Computed values

formula	space group	system	method	remark	result	experiment
Y₂Co₂CSi₂	No. 12	at 1.5 GPa	PBEsol	-	density of states N(E) averaged over approximately EF ± 0.2 eV 0.610 states/eV per atom	-
WNiGa	No. 189	-	MS-B86bl	-	density of states N(E) averaged over approximately EF ± 0.2 eV 1.031 states/eV per atom	-
B11 TiAu	-	-	r²SCAN+SOC	-	density of states N(E) averaged over approximately EF ± 0.2 eV 0.509 states/eV per atom; Fermi-surface average of vF 4.316 10⁵ m/s	-
hexagonal Mn3Ge	P63/mmc	+2.4% biaxial strain in the (0001) plane	HISS	-	density of states N(E) averaged over approximately EF ± 0.2 eV 0.445 states/eV per atom; spin polarisation in the vicinity of the Fermi level -54.52 %; largest single-site spin moment (m_max) 4.449 μ_B; E_strained − E_unstrained 7.566 meV per atom; mean in-plane normal stress in the tension-positive convention 3.000 GPa	unstrained Mn3Ge (D0_19, P63/mmc): ordered moment 2.4 μB (for Mn, 77 K, composition Mn3.4Ge)
AuRhIn2	P4/mmm	-	HSE06	-	density of states N(E) averaged over approximately EF ± 0.2 eV 0.330 states/eV per atom; Fermi-surface average of vF 9.399 10⁵ m/s	-
YScAs₂	No. 166	fixed YScSb₂ cell	WC	-	density of states N(E) averaged over approximately EF ± 0.2 eV 0.121 states/eV per atom	-
Ti₂WCu	No. 123	fixed Ti₂WAl cell	r²SCAN	-	density of states N(E) averaged over approximately EF ± 0.2 eV 0.972 states/eV per atom; Fermi-surface average of vF 3.316 10⁵ m/s; direction-averaged ωp 4.490 eV; basal-plane Drude plasma energy ħω_p 4.643 eV; c-axis unscreened plasma energy 4.168 eV; direction-averaged ρλ 8.971 10⁻¹⁶ Ω m²	-
Sc₂ZrN	No. 71	-	HSE03	-	density of states N(E) averaged over approximately EF ± 0.2 eV 0.672 states/eV per atom; Fermi-surface average of vF 3.217 10⁵ m/s	-
CrCu₂Pd	No. 123	fixed CrPt₂Pd cell	vdW-DF-cx	-	density of states N(E) averaged over approximately EF ± 0.2 eV 0.650 states/eV per atom; Fermi-surface average of vF 3.304 10⁵ m/s; spin polarisation in the vicinity of the Fermi level 68.98 %; largest single-site spin moment (m_max) 3.437 μ_B	-
AgTaCu₂	No. 187	-	HSE06	-	density of states N(E) averaged over approximately EF ± 0.2 eV 0.436 states/eV per atom; Fermi-surface average of vF 6.214 10⁵ m/s	-
Ta₃Pd	No. 223	-	MS2	-	density of states N(E) averaged over approximately EF ± 0.2 eV 1.048 states/eV per atom	-
Ti3Cu2Pd	P4/mmm	-	vdW-DF-cx	-	density of states N(E) averaged over approximately EF ± 0.2 eV 1.329 states/eV per atom	-
Pd₂AgSn₂	No. 156	-	r²SCAN	-	density of states N(E) averaged over approximately EF ± 0.2 eV 0.297 states/eV per atom; direction-averaged ωp 5.212 eV; basal-plane Drude plasma energy ħω_p 5.737 eV; c-axis unscreened plasma energy 3.958 eV; direction-averaged ρλ 15.59 10⁻¹⁶ Ω m²; basal-plane ρλ 13.40 10⁻¹⁶ Ω m²	-
Ga₂NP	No. 156	biaxial ε∥ = +1.2%, (101̄0) plane	HSE06	doubtful: the average over energy may be far from the value at the Fermi level itself, and can even change the other way	density of states N(E) averaged over approximately EF ± 0.2 eV 0.046 states/eV per atom	-
CaLaGa₄	No. 44	-	r²SCAN	-	density of states N(E) averaged over approximately EF ± 0.2 eV 0.432 states/eV per atom	-
MnSnS₄	No. 10	+4.5% [010]/[001] shear strain	vdW-DF-C09	-	density of states N(E) averaged over approximately EF ± 0.2 eV 0.150 states/eV per atom; spin polarisation in the vicinity of the Fermi level -9.08 %; largest single-site spin moment (m_max) 2.864 μ_B	-
PtAg₂Cu	No. 65	-	LDA	-	density of states N(E) averaged over approximately EF ± 0.2 eV 0.327 states/eV per atom; Fermi-surface average of vF 8.074 10⁵ m/s	-
CuZr₂	No. 12	at 2.5 GPa	optPBE-vdW	-	density of states N(E) averaged over approximately EF ± 0.2 eV 1.002 states/eV per atom	-
Nb4C3N	Cmmm	-	r²SCAN	-	density of states N(E) averaged over approximately EF ± 0.2 eV 0.274 states/eV per atom	-
fluorite-type PtAl₂	-	-	GW (G0W0 from PBEsol)	-	density of states N(E) averaged over approximately EF ± 0.2 eV 0.389 states/eV per atom; Fermi-surface average of vF 10.07 10⁵ m/s	-
CuAl2-type FeGe₂	-	biaxial ε∥ = +2.4%, (110) plane	PBEsol+SOC	-	density of states N(E) averaged over approximately EF ± 0.2 eV 0.522 states/eV per atom; largest single-site spin moment (m_max) 1.468 μ_B; largest absolute orbital contribution to an atom's magnetic moment 0.026 μ_B	unstrained FeGe2 (I4/mcm): ordered moment 1 μB (for Fe, 4.2 K, approximate)
α-WP₂	-	uniaxial strain ∥ [100]: +3%, transverse dimensions constant	revTPSS	-	density of states N(E) averaged over approximately EF ± 0.2 eV 0.319 states/eV per atom	-
SrCaAg₂	No. 123	-	HSE06	-	density of states N(E) averaged over approximately EF ± 0.2 eV 0.685 states/eV per atom	-
antiperovskite Er₃InN	-	-	HISS	-	density of states N(E) averaged over approximately EF ± 0.2 eV 0.339 states/eV per atom; spin polarisation in the vicinity of the Fermi level 2.43 %; largest single-site spin moment (m_max) 3.017 μ_B	-